First-principles data

HSE06 predicts that n-type conduction in xenotime TmPO4 has a Seebeck coefficient at 600 K and a carrier concentration of 1e+18 cm⁻³ of -630 uV/K, a Seebeck coefficient at 600 K and a carrier concentration of 1e+19 cm⁻³ of -436 uV/K, a Seebeck coefficient at 600 K and a carrier concentration of 1e+20 cm⁻³ of -269 uV/K and a Seebeck coefficient at 600 K and a carrier concentration of 1e+21 cm⁻³ of -144 uV/K. r²SCAN predicts that the Pd 3d core level of Sr4PdO6 (R-3c) (reference: palladium, in space group 225) has a core-level binding energy referenced to the VBM of 338.18 eV, a binding energy shift ΔEB of 3.10 eV, an initial-state contribution to the core-level shift of 1.57 eV and a final-state contribution to the core-level shift of 1.54 eV. HSE06 + spin-orbit coupling predicts that In2Ga3As3S3 (Pmm2) has an intrinsic a-axis conductivity normalised by the relaxation time τ at 900 K of 0.00016 ×10¹⁸ per Ω m s, a σb/τ (undoped, 900 K) of 7.7e-05 ×10¹⁸ per Ω m s and an intrinsic electrical conductivity in the c direction divided by the relaxation time at 900 K of 9.1e-05 ×10¹⁸ per Ω m s. r2SCAN + spin-orbit coupling predicts that holes in K2ScSi4O10F (I4/m) has a Seebeck coefficient at 600 K and a carrier concentration of 1e+18 cm⁻³ of 739 uV/K, a Seebeck coefficient at 600 K and a carrier concentration of 1e+19 cm⁻³ of 541 uV/K, a Seebeck coefficient at 600 K and a carrier concentration of 1e+20 cm⁻³ of 342 uV/K and a Seebeck coefficient at 600 K and a carrier concentration of 1e+21 cm⁻³ of 143 uV/K. r2SCAN and r2SCAN+rVV10 predicts that ordered SiSe0.5S1.5 (Cm) (remark: signs depend on the cell's orientation) has a Pockels coefficient r21 of -0.03 pm/V, a Pockels coefficient r51 of 0.03 pm/V, a Pockels coefficient r42 of -0.03 pm/V and a Pockels coefficient r31 of 0.02 pm/V. r²SCAN predicts that SrSnSi3O9 (P-6c2) has a highest longitudinal-optic (LO) polar mode frequency of 1119 cm-1. r2SCAN and r2SCAN+rVV10 predicts that ZrSe2 (P63mc) has a static εr of 38.5. HSE06 + spin-orbit coupling predicts that n-type conduction in barium strontium hafnium oxide BaSrHf2O6 (I-42m) has a Seebeck coefficient at 300 K and a carrier concentration of 1e+18 cm⁻³ of -476 uV/K, a Seebeck coefficient at 300 K and a carrier concentration of 1e+19 cm⁻³ of -284 uV/K, a Seebeck coefficient at 300 K and a carrier concentration of 1e+20 cm⁻³ of -127 uV/K and a Seebeck coefficient at 300 K and a carrier concentration of 1e+21 cm⁻³ of -43 uV/K. r²SCAN predicts that Cu2CdGeS4 (I-42m) has a per-axis u_rms of Cd at T = 0 K of 4.6 pm and a per-axis u_rms of Cd at T = 300 K of 12.1 pm. r2SCAN + spin-orbit coupling gives Fe(C4H4N8)(SCN)2·2H2O (P-1) (remark: The undoped crystal's own electrons and holes change the coefficient by 10 μV/K or more up to 10¹⁹ per cm³ at 600 K and up to 10²⁰ at 900 K, and the second set's often at heavier doping and lower temperature too. Those values, of which some even have their sign reversed, hang on the gap, and on giving electrons and holes the same relaxation time. r2SCAN usually makes a gap too narrow. HSE06 gives these bands a gap of 1.83 eV; The holes are so heavy that they may hop rather than move in bands, which the calculation assumes) an undoped conductivity σ divided by scattering time τ at 600 K of 0.012 ×10¹⁸ per Ω m s and an undoped conductivity σ divided by scattering time τ at 900 K of 0.12 ×10¹⁸ per Ω m s. r2SCAN+rVV10 and r2SCAN gives C4H3Cl4O4Rb (P-1) a band center of the strongest IR absorption of 2001 cm-1, an intensity of the strongest IR band of 4341 km/mol, a total IR intensity of 10319 km/mol and a highest longitudinal-optic (LO) polar mode frequency of 3134 cm-1. r2SCAN+rVV10 gives the rubidium magnesium gold selenide RbMgAuSe2 (Cmme) (at 300 K) a third- to second-order force ratio F3/F2 in percent at classical thermal displacements of 26, a 100 × τ_4ph⁻¹/τ_total⁻¹ for heat-carrying modes of 24 and a coherence contribution to lattice thermal conductivity in percent of 16. PBEsol predicts that the gadolinium iron boride Gd5Fe2B6 (R-3m) has an electrical resistivity at 300 K of 68.0 micro-ohm cm. r²SCAN predicts that the strontium zirconium nitride Sr4ZrN4 (P-1) has a vibrational Helmholtz energy A_vib at 50 K of 46 meV atom⁻¹, a vibrational Helmholtz energy A_vib at 100 K of 43 meV atom⁻¹, a vibrational Helmholtz energy A_vib at 200 K of 29 meV atom⁻¹, a vibrational Helmholtz energy A_vib at 298 K of 5 meV atom⁻¹, a vibrational Helmholtz energy A_vib at 600 K of -109 meV atom⁻¹ and a vibrational Helmholtz energy A_vib at 1000 K of -316 meV atom⁻¹. r2SCAN + spin-orbit coupling predicts that n-type conduction in GeS2 (P42/nmc) has a (PF/τ)_max (300 K, abs(S) ≥ 100 μV/K) of 2.0 ×10¹⁰ W/(m K² s) and a (PF/τ)_max (600 K, abs(S) ≥ 100 μV/K) of 56 ×10¹⁰ W/(m K² s). HSE06 + spin-orbit coupling predicts that p-type transport in copper scandium telluride CuScTe2 (R3m) has a Seebeck coefficient at 900 K and a carrier concentration of 1e+18 cm⁻³ of 71 uV/K, a Seebeck coefficient at 900 K and a carrier concentration of 1e+19 cm⁻³ of 188 uV/K and a Seebeck coefficient at 900 K and a carrier concentration of 1e+20 cm⁻³ of 156 uV/K.